Computed values

Task: estimate the G0W0@r2SCAN + r2SCAN relaxation energies result for interstitial P in ZrSiO4 (space group I41/amd) (remark: a lower state may be missing; the guest may have taken a host atom's site; an unsure finite-size correction; the host's gap may be too narrow; not converged with the cell's size; not checked against measurements).
Answer: (5+/3+) defect level above the top of the valence band 2.86 eV

Q: What does HSE06 + a hydrogenic model with r2SCAN's band mass give for Mg on Ga's site in GaAl3P4 (space group P-43m) (an ordered alloy) (remark: not checked against measurements)?
A: The acceptor ionization energy (0/1−) is 0.12 eV and the (0/1−) defect level below the bottom of the conduction band is 2.19 eV.

Task: estimate the DD-RSH-CAM result for an Ir atom occupying a Sr lattice site (Ir$_\text{Sr}$) in Aurivillius-phase strontium bismuth tantalate (space group Cmc2$_1$) (remark: spin-orbit coupling matters here, and is left out; less sure for a partly filled d or f shell).
Answer: (3+/1+) defect level above the top of the valence band 1.33 eV, (3+/1+) defect level below the bottom of the conduction band 3.10 eV, (1+/1−) defect level above the top of the valence band 3.31 eV and (1+/1−) defect level below the bottom of the conduction band 1.12 eV

Task: estimate the HISS result for a Si self-interstitial (Si$_\text{i}$) in diamond cubic silicon (space group Fd-3m) (total magnetic moment 1 μB for q = +1 and 0 μB for q = 0, metastable configuration at q = +1) (remark: one charge is never the lowest (negative U); this method missed its lab check).
Answer: (1+/0) defect level above the top of the valence band 0.55 eV and donor ionization energy (1+/0) 0.87 eV

Q: What does r2SCAN with HSE06 band edges give for a H atom occupying a Se lattice site (H$_\text{Se}$) in ordered Mg$_{0.125}$Zn$_{0.875}$Se (space group F-43m) (ordered-alloy host, Wyckoff position 16e, coordinated by 3 Zn and 1 Mg (mean bond length 2.47 Å)) (remark: the host's gap may be too narrow; this method missed its lab check)?
A: The (1+/1−) defect level above the top of the valence band is 2.02 eV and the (1+/1−) defect level below the bottom of the conduction band is 0.48 eV.

Task: estimate the r2SCAN meta-GGA result for a Co atom occupying a Si lattice site (Co$_\text{Si}$) in 3C-silicon carbide (space group F-43m) (spin-polarized, total moment 0 μB at charge state +1 and 1 μB at charge state 0) (remark: this method missed its lab check).
Answer: (1+/0) defect level above the top of the valence band 0.92 eV and donor ionization energy (1+/0) 0.81 eV

Q: What does HSE06 hybrid DFT give for the Zn vacancy (V$_\text{Zn}$) in sphalerite zinc selenide (spin-polarized, total moment 1 μB at charge state -1 and 0 μB at charge state -2)?
A: The (1−/2−) defect level above the top of the valence band is 0.66 eV and the (1−/2−) defect level below the bottom of the conduction band is 1.76 eV.

Q: What does r2SCAN meta-GGA give for interstitial Rh in monoclinic HfO2 (space group P21/c) (in its lowest form at each charge) (remark: not checked against measurements)?
A: The (2+/1+) defect level above the top of the valence band is 1.53 eV, the dε(+2/+1)/dP, referenced to the VBM is 10 meV/GPa and the linear pressure coefficient of E$_{CBM}$ − ε(+2/+1) is -5 meV/GPa.

Task: estimate the r2SCAN with HSE06 band edges result for a Ni atom occupying an Al lattice site (Ni$_\text{Al}$) in ordered In$_{0.25}$Al$_{0.75}$As (space group P-43m) (ordered phase of the alloy) (remark: less sure for a partly filled d or f shell; this method missed its lab check).
Answer: acceptor ionization energy (0/1−) 0.64 eV, (0/1−) defect level below the bottom of the conduction band 1.51 eV, (1−/2−) defect level above the top of the valence band 1.80 eV and (1−/2−) defect level below the bottom of the conduction band 0.35 eV

Q: What does HISS give for Sc on Mg's site in MgO (space group Fm-3m) (net spin 0 μB at charge +1 and 1 μB at charge 0) (remark: this method missed its lab check)?
A: The (1+/0) defect level above the top of the valence band is 6.81 eV and the donor ionization energy (1+/0) is 1.00 eV.

Task: estimate the r2SCAN with HSE06 band edges result for a Zn atom occupying a Ti lattice site (Zn$_\text{Ti}$) in rutile (titanium dioxide) (remark: the host's gap is unsure; the carriers probably lie mostly on the host's atoms).
Answer: (1+/0) defect level above the top of the valence band 0.34 eV, donor ionization energy (1+/0) 3.04 eV, (0/2−) defect level above the top of the valence band 0.42 eV and (0/2−) defect level below the bottom of the conduction band 2.96 eV

Q: What does HSE06 hybrid DFT give for an Y atom occupying an Al lattice site adjacent to a Be atom occupying an Al lattice site (Y$_\text{Al}$–Be$_\text{Al}$) in wurtzite aluminum nitride (space group P6$_3$mc) (charge-state-specific ground-state geometry) (remark: its two charges lie on unlike sites or axes; not checked against measurements)?
A: The acceptor ionization energy (0/1−) is 1.13 eV, the dε(0/-1)/dP, referenced to the VBM is 11 meV/GPa and the linear pressure coefficient of E$_{CBM}$ − ε(0/-1) is 33 meV/GPa.

Q: What does HISS give for the Ge vacancy adjacent to a B atom occupying a Ge lattice site (V$_\text{Ge}$–B$_\text{Ge}$) in zinc-blende Si$_{0.5}$Ge$_{0.5}$ (ordered alloy, total magnetic moment 1 μB for q = 0 and 0 μB for q = -1) (remark: the same atoms are lower as another defect; the spin is unsure; this method missed its lab check)?
A: The acceptor ionization energy (0/1−) is 0.73 eV and the (0/1−) defect level below the bottom of the conduction band is 0.62 eV.

Task: estimate the r2SCAN+rVV10 on r2SCAN geometries result for amorphous BN (sp²-bonded) containing one interstitial Rh atom (ensemble mean over amorphous models, lowest-energy site in each) (remark: not checked against measurements; the glass is a bond-switching model; the guest binds to a flaw of the glass in some cells).
Answer: (1+/0) defect level above the top of the valence band 0.71 eV and acceptor ionization energy (0/1−) 1.45 eV

Task: estimate the r2SCAN with HSE06 band edges result for a Pd atom occupying an Al lattice site (Pd$_\text{Al}$) in YAG (YAG) (space group Ia-3d) (16a site, CN = 6 (O), d$_{avg}$ = 1.92 Å) (remark: less sure for a partly filled d or f shell; the host's gap may be too narrow).
Answer: (1+/0) defect level above the top of the valence band 3.04 eV, donor ionization energy (1+/0) 3.21 eV, acceptor ionization energy (0/1−) 3.55 eV and (0/1−) defect level below the bottom of the conduction band 2.70 eV

Task: estimate the HSE06 hybrid DFT result for Cr on Ce's site in ceria (CeO2) (space group Fm-3m) (remark: a charge may not be stable; less sure for a partly filled d or f shell; r2SCAN misplaces the host's 4f levels; the host's gap may be too narrow; this method missed its lab check).
Answer: (2+/0) defect level above the top of the valence band 1.79 eV and (2+/0) defect level below the bottom of the conduction band 1.84 eV

Q: What does r2SCAN+rVV10 give for a single Al atom adsorbed on the Se side of free-standing 2H Janus MoSSe monolayer (remark: the carrier is lower when delocalised; such values missed their lab check)?
A: The acceptor ionization energy (0/1−) is 2.04 eV, the (0/1−) defect level below the bottom of the conduction band is -0.37 eV and the charge-state transition energy E(0/-1) on the absolute vacuum scale is -3.84 eV.

Task: estimate the r2SCAN meta-GGA result for a Ba atom occupying a Zr lattice site (Ba$_\text{Zr}$) in monoclinic zirconia (spin-polarized, total moment 1 μB at charge state +1 and 0 μB at charge state 0) (remark: the same atoms are lower as another defect; this method missed its lab check).
Answer: (1+/0) defect level above the top of the valence band 0.16 eV and donor ionization energy (1+/0) 3.99 eV

Task: estimate the HSE06 hybrid DFT result for a Cd atom occupying a B lattice site (Cd$_\text{B}$) in cubic boron arsenide (space group F-43m) (remark: not converged with the cell's size; not checked against measurements).
Answer: acceptor ionization energy (0/1−) 0.50 eV and (0/1−) defect level below the bottom of the conduction band 1.33 eV

Task: estimate the G0W0@r2SCAN + r2SCAN relaxation energies result for a Rh atom occupying an Al lattice site (Rh$_\text{Al}$) in rhombohedral lanthanum aluminate (remark: less sure for a partly filled d or f shell; r2SCAN misplaces the host's 4f levels; the host's gap may be too narrow; not converged with the cell's size; not checked against measurements).
Answer: (1+/0) defect level above the top of the valence band 1.82 eV and acceptor ionization energy (0/1−) 4.80 eV

Task: estimate the r2SCAN meta-GGA result for an excess Ni atom in non-crystalline TiSi$_2$O$_6$ (ensemble mean over amorphous models, lowest-energy site in each) (remark: not checked against measurements; a learned potential made the glass; an electronic state is unsure).
Answer: (1+/0) defect level above the top of the valence band 2.84 eV

Q: What does DD-r2SCAN give for F on O's site next to Sc on Hf's site in HfZrO4 (space group Pc) (an ordered alloy, in its lowest form at each charge) (remark: not checked against measurements)?
A: The acceptor ionization energy (0/1−) is 5.90 eV, the dε(0/-1)/dP, referenced to the VBM is 19 meV/GPa and the linear pressure coefficient of E$_{CBM}$ − ε(0/-1) is -5 meV/GPa.

Q: What does r2SCAN with HSE06 band edges give for a Ce atom occupying an In lattice site (Ce$_\text{In}$) in ordered In$_{0.5}$Al$_{0.5}$P (space group P-4m2) (remark: less sure for a partly filled d or f shell; not checked against measurements)?
A: The (1+/0) defect level above the top of the valence band is 0.36 eV and the donor ionization energy (1+/0) is 1.91 eV.

Task: estimate the r2SCAN+rVV10 with HSE06 band edges + a polaron self-interaction correction result for a K atom occupying a Cd lattice site (K$_\text{Cd}$) in ordered Mg$_{0.75}$Cd$_{0.25}$Te (space group P-43m) (ordered phase of the alloy) (remark: spin-orbit coupling matters here, and is left out; not converged with the cell's size; the host's gap may be too narrow; this method missed its lab check).
Answer: acceptor ionization energy (0/1−) 0.90 eV and (0/1−) defect level below the bottom of the conduction band 1.85 eV